Relaxed structures from a DFT study of interstitial Na at the threading mixed (a+c) dislocation in GaN (P63mc)

They can include metastable forms and reference structures, such as a clean host or a free molecule. Learned potentials proposed many of the starting structures, and made any amorphous part.

The host after the guest has left (336 Ga and 336 N atoms), relaxed in r2SCAN:
672
Lattice="19.2073 -19.3712 2.4399 18.9034 19.3712 -3.2153 0 0 10.3674" pbc="T T T"
N 21.726 9.212 -1.763
N 17.001 11.989 -1.813
N 23.361 11.991 -1.773
N 20.206 11.979 -1.722
N 15.671 14.845 -1.659
Ga 13.704 10.163 -1.551
N 18.827 14.765 -1.585
N 21.978 14.759 -1.599
Ga 28.044 7.445 -1.509
Ga 15.306 7.291 -1.376
Ga 26.46 10.159 -1.366
N 20.674 17.541 -1.38
N 17.51 17.582 -1.352
Ga 24.918 7.422 -1.201
Ga 16.916 10.115 -1.244
Ga 23.314 10.155 -1.166
Ga 24.959 12.914 -1.168
Ga 15.407 12.963 -1.234
Ga 26.619 4.716 -1.136
Ga 18.555 7.349 -1.132
Ga 21.763 7.387 -1.081
Ga 20.135 10.129 -1.125
Ga 18.62 12.897 -1.074
Ga 21.807 12.905 -1.058
Ga 20.33 4.615 -0.92
Ga 23.503 4.651 -0.949
Ga 17.274 15.704 -0.895
Ga 20.432 15.676 -0.883
Ga 28.59 2.088 -0.808
Ga 22.279 1.872 -0.657
Ga 25.432 1.929 -0.724
Ga 19.131 18.461 -0.651
Ga 35.371 0.991 -0.566
Ga 32.22 1.253 -0.573
Ga 19.124 1.829 -0.641
Ga 30.321 -0.517 -0.498
Ga 27.281 -0.755 -0.405
N 32.569 4.776 -0.368
N 7.085 4.638 -0.279
Ga 12.85 0.543 -0.13
Ga 34.173 3.783 -0.094
N 10.361 4.576 -0.111
N 8.854 7.378 -0.077
Ga 9.892 0.845 0.037
Ga 29.085 -3.342 0.077
Ga 3.592 0.924 0.08
Ga 6.75 0.916 0.054
N 10.504 10.153 0.059
N 12.123 7.313 0.22
Ga 16.771 -3.798 0.301
Ga 5.452 3.696 0.273
Ga 8.662 3.667 0.335
N 29.554 4.798 0.262
N 13.731 4.402 0.41
Ga 7.205 6.462 0.447
N 27.982 7.469 0.431
N 13.765 10.108 0.423
Ga 11.933 3.576 0.56
Ga 10.428 6.411 0.636
N 15.345 7.263 0.598
N 26.414 10.182 0.578
N 12.201 -4.776 0.723
Ga 31.187 4.078 0.718
N 24.895 7.418 0.744
N 16.938 10.114 0.723
N 15.421 12.962 0.736
Ga 15.389 -6.59 0.824
N 26.592 4.692 0.806
N 18.573 7.328 0.832
N 20.133 10.132 0.832
N 23.291 10.166 0.784
N 24.912 12.947 0.78
N 10.646 -7.442 0.885
Ga 31.418 -6.249 0.888
N 17.125 4.501 0.922
Ga 29.608 6.603 0.882
N 21.764 7.375 0.873
Ga 12.087 9.194 0.856
N 18.612 12.915 0.887
N 21.778 12.929 0.896
N 20.355 4.583 1.04
N 23.513 4.629 1.001
Ga 13.68 6.285 1.022
N 33.556 -1.636 1.131
N 28.64 2.012 1.142
Ga 28.024 9.271 1.063
Ga 13.781 11.949 1.104
N 17.237 15.732 1.066
N 20.389 15.712 1.071
N 7.564 -7.392 1.244
N 31.656 -4.378 1.207
Ga 13.84 -4.062 1.18
N 25.461 1.896 1.232
Ga 15.305 9.142 1.207
Ga 12.277 -6.587 1.333
N 9.238 -4.669 1.274
N 15.998 1.645 1.34
N 19.15 1.784 1.318
N 22.308 1.84 1.299
Ga 26.505 6.533 1.311
Ga 24.889 9.247 1.348
N 19.088 18.502 1.303
N 30.294 -0.525 1.424
N 35.389 1.042 1.389
N 32.251 1.317 1.363
Ga 28.194 3.84 1.397
Ga 16.962 6.392 1.409
Ga 18.529 9.194 1.425
Ga 16.976 11.973 1.403
Ga 10.696 -9.244 1.5
N 6.19 -4.61 1.514
Ga 33.325 -3.534 1.458
N 27.286 -0.786 1.534
Ga 23.373 6.482 1.517
Ga 21.731 9.222 1.469
Ga 20.191 11.97 1.505
Ga 23.363 11.988 1.461
Ga 15.571 14.806 1.548
N 11.207 -1.986 1.563
N 21.041 -0.958 1.628
N 24.185 -0.912 1.577
Ga 15.586 3.518 1.572
Ga 20.194 6.45 1.551
Ga 18.788 14.742 1.631
Ga 21.954 14.745 1.632
N 8.077 -1.849 1.695
N 14.753 -1.361 1.694
N 17.877 -1.051 1.703
Ga 18.8 3.654 1.734
Ga 25.124 3.748 1.666
Ga 9.174 -6.507 1.786
N 4.927 -1.829 1.786
Ga 35.193 -0.837 1.839
N 12.829 0.573 1.799
Ga 21.987 3.703 1.754
N 34.144 3.86 1.839
Ga 20.646 17.519 1.846
Ga 10.839 -3.823 1.852
N 22.946 -3.706 1.887
N 26.071 -3.667 1.873
N 29.089 -3.418 1.908
Ga 32.115 -0.618 1.936
Ga 17.481 17.545 1.867
N 19.826 -3.747 1.988
N 3.616 0.947 2.034
N 6.774 0.943 2.008
N 9.906 0.886 1.988
Ga 23.941 0.961 2.008
Ga 27.117 1.077 1.952
Ga 30.364 1.466 2.022
N 23.078 -14.725 2.133
N 24.778 -6.468 2.114
Ga 7.789 -3.707 2.148
Ga 17.652 0.836 2.088
Ga 20.782 0.916 2.052
N 19.911 -14.718 2.209
N 24.823 -11.974 2.242
N 23.253 -9.234 2.235
N 21.594 -6.491 2.155
N 28.027 -6.422 2.238
N 16.746 -3.881 2.236
Ga 14.649 0.582 2.241
Ga 33.862 2.005 2.163
N 5.475 3.72 2.231
N 21.627 -11.984 2.267
N 20.08 -9.253 2.345
N 26.47 -9.212 2.285
Ga 4.672 -3.689 2.283
Ga 22.667 -1.835 2.335
Ga 25.82 -1.78 2.293
Ga 28.95 -1.591 2.267
N 8.692 3.702 2.298
N 16.788 -14.659 2.404
N 18.472 -11.973 2.435
N 18.454 -6.541 2.353
Ga 19.521 -1.881 2.412
Ga 12.878 -1.398 2.402
Ga 9.719 -0.999 2.391
N 7.222 6.478 2.407
Ga 16.374 -2.035 2.519
Ga 3.383 -0.918 2.524
Ga 6.545 -0.926 2.469
N 11.966 3.602 2.518
N 31.064 3.754 2.531
Ga 19.637 -18.443 2.571
N 16.928 -9.262 2.613
Ga 24.557 -4.593 2.595
Ga 27.748 -4.509 2.626
N 10.462 6.43 2.604
Ga 21.487 -15.68 2.744
Ga 21.431 -4.627 2.65
Ga 11.568 1.706 2.716
Ga 8.397 1.822 2.734
Ga 5.23 1.853 2.729
N 15.332 -11.942 2.756
Ga 23.207 -7.381 2.805
Ga 26.41 -7.338 2.836
N 15.33 -6.562 2.762
Ga 18.357 -4.688 2.836
Ga 2.068 1.852 2.765
N 29.545 6.535 2.82
N 12.112 9.196 2.837
Ga 18.349 -15.669 2.866
Ga 20.062 -12.918 2.948
Ga 23.221 -12.909 2.852
Ga 21.684 -10.158 2.925
Ga 24.859 -10.132 2.888
Ga 20.067 -7.417 2.929
N 31.379 -6.549 2.864
Ga 7.102 4.61 2.946
Ga 32.673 4.676 2.879
Ga 28.066 -10.137 3.006
N 13.784 -9.244 3.009
N 13.719 -3.774 2.997
N 13.738 6.299 3.001
N 27.974 9.239 3.003
Ga 18.543 -10.167 3.113
Ga 29.641 -7.35 3.098
Ga 10.364 4.534 3.102
Ga 8.835 7.361 3.145
N 13.771 12.024 3.067
Ga 16.938 -12.888 3.188
N 12.204 -11.899 3.201
Ga 16.955 -7.446 3.224
Ga 31.592 -4.582 3.213
N 15.323 9.162 3.183
N 12.214 -6.528 3.272
Ga 15.304 -4.724 3.319
N 28.097 3.738 3.337
N 26.45 6.485 3.254
N 24.861 9.229 3.294
Ga 10.442 10.132 3.299
Ga 15.408 -10.149 3.447
N 10.639 -9.209 3.441
N 16.985 6.379 3.375
Ga 12.08 7.298 3.428
N 18.54 9.194 3.386
N 21.724 9.212 3.422
N 16.985 11.996 3.372
N 23.36 11.99 3.411
N 33.291 -3.518 3.456
N 15.535 3.525 3.515
Ga 29.697 4.741 3.507
N 20.184 6.428 3.507
N 23.341 6.449 3.467
N 20.201 11.979 3.462
N 15.625 14.845 3.53
Ga 13.83 -12.807 3.601
N 25.064 3.687 3.612
Ga 13.76 4.422 3.644
N 18.826 14.759 3.592
N 21.977 14.758 3.584
Ga 13.835 -7.45 3.667
N 9.113 -6.463 3.729
N 18.763 3.624 3.692
N 21.94 3.66 3.708
Ga 28.044 7.445 3.675
Ga 13.692 10.141 3.659
N 10.74 -3.736 3.787
N 35.153 -0.809 3.791
Ga 15.303 7.286 3.813
Ga 26.459 10.159 3.818
N 20.675 17.54 3.803
N 17.509 17.584 3.831
Ga 12.266 -10.112 3.87
N 32.111 -0.609 3.877
N 27.072 0.994 3.914
Ga 16.912 10.116 3.938
Ga 12.351 -4.729 3.97
N 17.607 0.793 4.037
N 20.733 0.866 4.006
N 23.886 0.907 3.964
N 30.298 1.333 3.962
Ga 26.62 4.714 4.048
Ga 24.918 7.422 3.983
Ga 23.314 10.155 4.018
Ga 15.379 12.945 3.954
Ga 24.958 12.914 4.016
Ga 10.713 -7.42 4.13
N 7.72 -3.655 4.092
N 33.855 2.08 4.112
Ga 17.081 4.557 4.136
Ga 18.554 7.35 4.052
Ga 21.763 7.386 4.104
Ga 20.133 10.128 4.06
Ga 18.614 12.892 4.113
Ga 21.805 12.904 4.127
N 4.617 -3.647 4.232
N 28.935 -1.72 4.226
N 14.612 0.553 4.174
Ga 23.505 4.65 4.235
N 22.622 -1.886 4.29
N 25.784 -1.835 4.253
Ga 33.512 -1.762 4.332
N 12.823 -1.321 4.337
Ga 20.33 4.615 4.264
Ga 17.312 15.706 4.3
Ga 20.437 15.676 4.302
N 19.473 -1.936 4.366
N 6.487 -0.877 4.424
N 9.659 -0.944 4.35
Ga 28.598 2.079 4.375
N 19.658 -18.414 4.526
Ga 7.59 -7.39 4.486
Ga 9.268 -4.693 4.519
N 16.372 -2.114 4.469
N 3.333 -0.875 4.478
Ga 19.125 1.829 4.544
Ga 22.282 1.872 4.526
Ga 25.439 1.923 4.461
Ga 19.139 18.464 4.535
N 21.384 -4.67 4.6
N 24.541 -4.631 4.553
N 27.735 -4.58 4.596
Ga 35.364 0.978 4.603
Ga 32.221 1.233 4.597
Ga 15.977 1.722 4.563
N 21.503 -15.658 4.697
Ga 30.327 -0.537 4.683
N 11.505 1.794 4.674
N 2.021 1.893 4.718
N 5.188 1.896 4.684
N 8.358 1.874 4.69
N 18.352 -15.637 4.813
N 23.226 -12.894 4.806
N 24.857 -10.133 4.845
N 23.178 -7.399 4.759
N 26.39 -7.364 4.8
N 18.279 -4.747 4.78
Ga 6.182 -4.624 4.751
Ga 11.155 -2.071 4.798
Ga 24.174 -0.879 4.805
Ga 27.303 -0.788 4.774
N 32.574 4.778 4.815
N 20.052 -12.903 4.897
N 21.665 -10.158 4.875
N 20.017 -7.438 4.875
Ga 8.046 -1.88 4.923
Ga 14.725 -1.28 4.933
Ga 17.86 -0.99 4.927
Ga 21.023 -0.919 4.856
N 7.088 4.644 4.907
N 28.073 -10.149 4.975
Ga 4.899 -1.85 5.015
N 16.906 -12.867 5.128
N 18.505 -10.169 5.057
N 29.593 -7.403 5.056
Ga 22.939 -3.673 5.119
Ga 26.094 -3.627 5.099
Ga 29.258 -3.518 5.08
Ga 12.85 0.544 5.054
Ga 34.173 3.777 5.087
N 10.363 4.584 5.074
N 8.86 7.398 5.113
N 16.884 -7.479 5.166
N 30.978 -4.567 5.176
Ga 19.819 -3.708 5.224
Ga 9.892 0.847 5.221
Ga 6.75 0.917 5.238
Ga 18.121 -17.497 5.287
Ga 24.755 -6.439 5.338
N 15.185 -4.818 5.255
Ga 3.592 0.925 5.263
N 10.511 10.214 5.271
Ga 19.961 -14.754 5.444
Ga 23.112 -14.751 5.363
N 15.351 -10.168 5.387
Ga 21.591 -6.465 5.387
Ga 27.957 -6.398 5.448
N 29.553 4.798 5.446
N 12.124 7.337 5.403
N 13.761 -12.852 5.54
Ga 21.655 -11.994 5.501
Ga 24.83 -11.983 5.468
Ga 23.256 -9.222 5.466
Ga 26.449 -9.205 5.505
Ga 16.77 -3.798 5.485
Ga 5.454 3.7 5.458
Ga 8.664 3.671 5.52
Ga 16.86 -14.711 5.645
Ga 20.105 -9.244 5.582
N 13.759 -7.486 5.606
Ga 18.475 -6.513 5.594
N 13.73 4.414 5.595
Ga 7.21 6.472 5.634
N 27.982 7.469 5.614
N 13.719 10.219 5.627
Ga 18.522 -11.991 5.675
Ga 31.216 -6.52 5.68
Ga 11.934 3.583 5.745
N 12.202 -10.144 5.809
Ga 10.432 6.423 5.821
N 15.331 7.296 5.784
N 26.413 10.182 5.762
Ga 16.975 -9.272 5.855
N 12.2 -4.776 5.907
Ga 31.191 4.086 5.895
N 24.895 7.417 5.928
N 16.931 10.129 5.902
N 15.402 12.989 5.914
Ga 15.398 -11.979 5.998
Ga 15.388 -6.591 6.008
N 26.593 4.69 5.989
N 18.57 7.334 6.014
N 20.128 10.134 6.016
N 23.289 10.166 5.968
N 24.911 12.947 5.964
N 10.646 -7.443 6.069
N 17.121 4.512 6.106
Ga 29.607 6.604 6.066
N 21.763 7.376 6.057
Ga 12.083 9.223 6.05
N 18.601 12.92 6.071
N 21.774 12.929 6.08
N 20.355 4.585 6.223
N 23.515 4.626 6.186
Ga 13.677 6.3 6.207
Ga 28.023 9.271 6.246
N 17.237 15.738 6.245
Ga 13.841 -9.275 6.254
N 33.563 -1.591 6.297
N 28.65 2.007 6.327
Ga 13.69 12.125 6.278
N 20.387 15.712 6.254
Ga 12.273 -11.939 6.445
N 7.563 -7.392 6.428
Ga 13.839 -4.063 6.364
N 25.473 1.885 6.418
Ga 15.283 9.192 6.39
Ga 12.276 -6.587 6.517
N 9.238 -4.669 6.457
N 32.255 1.329 6.539
N 15.999 1.648 6.524
N 19.151 1.787 6.502
N 22.311 1.84 6.483
Ga 26.505 6.532 6.494
Ga 24.888 9.247 6.531
N 19.09 18.504 6.486
N 30.319 -0.539 6.607
N 35.394 1.063 6.563
Ga 28.195 3.837 6.579
Ga 16.954 6.406 6.591
Ga 18.522 9.2 6.609
Ga 16.958 11.98 6.589
Ga 23.361 11.989 6.645
Ga 10.695 -9.245 6.684
N 6.189 -4.61 6.697
N 11.207 -1.985 6.747
N 27.317 -0.823 6.722
Ga 20.192 6.452 6.734
Ga 23.373 6.481 6.701
Ga 21.729 9.223 6.652
Ga 20.184 11.973 6.689
N 21.046 -0.958 6.811
N 24.197 -0.913 6.76
Ga 15.588 3.522 6.757
Ga 25.128 3.743 6.848
Ga 18.785 14.745 6.827
Ga 21.953 14.745 6.817
Ga 15.567 14.798 6.768
Ga 33.617 -3.374 6.865
N 8.077 -1.848 6.879
N 14.755 -1.359 6.878
N 17.88 -1.05 6.887
Ga 18.799 3.658 6.917
Ga 21.987 3.703 6.938
Ga 9.174 -6.506 6.97
Ga 10.839 -3.822 7.036
N 4.927 -1.829 6.97
Ga 35.227 -0.792 7.031
N 12.829 0.575 6.983
N 34.145 3.867 7.022
Ga 20.647 17.519 7.032
N 22.967 -3.704 7.072
N 26.129 -3.656 7.06
N 29.25 -3.489 7.078
Ga 32.129 -0.575 7.136
Ga 27.132 1.061 7.129
Ga 17.482 17.549 7.058
N 18.073 -17.451 7.239
Ga 30.913 -4.422 7.223
N 19.834 -3.746 7.173
N 3.618 0.948 7.217
N 6.774 0.944 7.192
N 9.906 0.887 7.172
Ga 20.784 0.917 7.236
Ga 23.944 0.96 7.192
Ga 30.376 1.498 7.213
N 23.079 -14.723 7.317
N 21.597 -6.489 7.338
N 24.783 -6.462 7.297
Ga 7.789 -3.707 7.331
Ga 17.654 0.837 7.271
Ga 33.865 2.016 7.35
N 19.91 -14.72 7.393
N 24.826 -11.97 7.426
N 23.255 -9.23 7.419
N 28.014 -6.392 7.415
N 16.75 -3.88 7.42
Ga 28.98 -1.598 7.423
Ga 14.65 0.584 7.425
N 5.48 3.725 7.415
N 21.628 -11.983 7.451
N 20.082 -9.252 7.529
N 26.473 -9.201 7.468
N 18.456 -6.541 7.537
Ga 4.672 -3.689 7.467
Ga 22.673 -1.833 7.519
Ga 25.824 -1.774 7.484
N 8.695 3.706 7.482
N 16.787 -14.662 7.588
N 18.472 -11.973 7.619
Ga 19.525 -1.88 7.595
Ga 12.879 -1.396 7.585
Ga 9.719 -0.998 7.575
N 7.235 6.494 7.592
N 31.274 -6.269 7.702
Ga 16.376 -2.034 7.703
Ga 3.386 -0.917 7.708
Ga 6.546 -0.925 7.653
N 11.967 3.605 7.703
N 31.061 3.749 7.708
Ga 19.636 -18.444 7.753
N 16.929 -9.261 7.796
Ga 21.443 -4.625 7.833
Ga 24.583 -4.587 7.773
Ga 27.757 -4.504 7.823
N 10.469 6.439 7.787
Ga 21.487 -15.68 7.928
N 15.334 -11.941 7.94
N 15.331 -6.562 7.946
Ga 11.568 1.708 7.899
Ga 8.397 1.825 7.917
Ga 2.071 1.854 7.949
Ga 5.232 1.856 7.913
Ga 18.348 -15.672 8.047
Ga 23.223 -12.907 8.036
Ga 23.211 -7.376 7.989
Ga 26.413 -7.33 8.027
Ga 18.361 -4.687 8.02
N 29.546 6.535 8.003
N 12.13 9.208 8.019
Ga 20.063 -12.919 8.132
Ga 21.686 -10.156 8.108
Ga 24.863 -10.126 8.072
Ga 20.069 -7.415 8.112
Ga 7.107 4.62 8.128
Ga 32.67 4.675 8.065
Ga 28.073 -10.108 8.204
N 13.784 -9.244 8.193
N 13.72 -3.775 8.181
N 13.739 6.304 8.185
N 27.975 9.239 8.186
Ga 18.544 -10.167 8.297
Ga 29.665 -7.245 8.278
Ga 10.365 4.541 8.285
Ga 8.853 7.389 8.327
N 13.777 12.066 8.255
Ga 16.938 -12.89 8.371
N 12.205 -11.9 8.385
Ga 16.956 -7.445 8.408
N 26.45 6.486 8.437
N 15.333 9.168 8.356
N 12.214 -6.528 8.456
Ga 15.306 -4.724 8.502
N 28.096 3.742 8.518
N 24.862 9.229 8.477
Ga 10.502 10.223 8.462
Ga 15.409 -10.149 8.63
N 10.639 -9.21 8.625
N 16.986 6.381 8.556
Ga 12.083 7.309 8.613
N 18.543 9.192 8.569
N 33.302 -3.463 8.68
N 15.536 3.526 8.698
Ga 29.697 4.742 8.692
N 20.185 6.427 8.69
N 23.341 6.449 8.65
Ga 13.832 -12.807 8.784
N 25.063 3.69 8.794
Ga 13.76 4.424 8.826
Ga 13.836 -7.45 8.851
N 9.112 -6.464 8.912
N 18.762 3.624 8.875
N 21.94 3.66 8.891
N 10.741 -3.736 8.97
N 35.164 -0.784 8.975
Ga 12.266 -10.112 9.054
N 32.11 -0.578 9.066
N 23.883 0.907 9.147
N 27.064 1.003 9.087
N 30.294 1.349 9.148
Ga 12.352 -4.729 9.154
N 17.606 0.793 9.221
N 20.732 0.866 9.189
Ga 10.713 -7.421 9.314
N 7.72 -3.656 9.276
N 33.858 2.088 9.298
Ga 17.081 4.558 9.319
N 4.616 -3.647 9.416
N 25.78 -1.831 9.438
N 28.921 -1.689 9.375
N 14.612 0.553 9.357
N 19.473 -1.937 9.549
N 22.621 -1.887 9.472
N 12.823 -1.321 9.52
N 9.659 -0.945 9.534
Ga 33.514 -1.706 9.552
N 6.487 -0.878 9.607
N 19.659 -18.411 9.709
Ga 7.589 -7.39 9.67
Ga 9.268 -4.693 9.702
N 24.547 -4.632 9.727
N 16.372 -2.115 9.652
N 3.333 -0.875 9.661
Ga 15.977 1.722 9.747
N 21.387 -4.671 9.782
N 27.772 -4.555 9.769
N 21.505 -15.656 9.88
N 23.192 -7.395 9.943
Ga 6.182 -4.624 9.935
N 11.505 1.792 9.857
N 2.022 1.893 9.901
N 5.187 1.894 9.866
N 8.358 1.871 9.873
N 18.355 -15.631 9.996
N 23.232 -12.89 9.99
N 24.872 -10.122 10.03
N 26.433 -7.34 9.991
N 18.28 -4.748 9.963
Ga 11.155 -2.072 9.982
Ga 21.021 -0.92 10.04
Ga 24.167 -0.877 9.993
N 20.055 -12.9 10.08
N 21.671 -10.155 10.058
N 20.022 -7.437 10.059
Ga 8.045 -1.881 10.106
Ga 14.726 -1.28 10.116
Ga 17.86 -0.99 10.11
N 18.507 -10.168 10.241
N 28.111 -10.099 10.166
Ga 4.899 -1.851 10.199
N 16.907 -12.865 10.311
N 16.886 -7.479 10.35
N 29.772 -7.226 10.265
Ga 22.94 -3.675 10.303
Ga 26.079 -3.624 10.296
N 15.185 -4.818 10.438
Ga 19.82 -3.709 10.407
Ga 18.128 -17.487 10.472
Ga 23.115 -14.748 10.546
Ga 24.774 -6.437 10.525
Ga 19.964 -14.75 10.628
N 15.351 -10.169 10.571
Ga 23.263 -9.219 10.649
Ga 21.598 -6.465 10.571
Ga 28.031 -6.376 10.644
N 13.76 -12.853 10.724
Ga 21.659 -11.991 10.684
Ga 24.837 -11.975 10.652
Ga 26.466 -9.188 10.692
Ga 16.861 -14.708 10.829
Ga 20.108 -9.243 10.766
N 13.76 -7.486 10.79
Ga 18.478 -6.514 10.777
Ga 18.523 -11.99 10.858
N 12.202 -10.143 10.992
Ga 16.976 -9.273 11.038
Ga 15.398 -11.979 11.182
Ga 13.841 -9.275 11.437
Ga 12.273 -11.938 11.629
N 18.076 -17.445 12.424
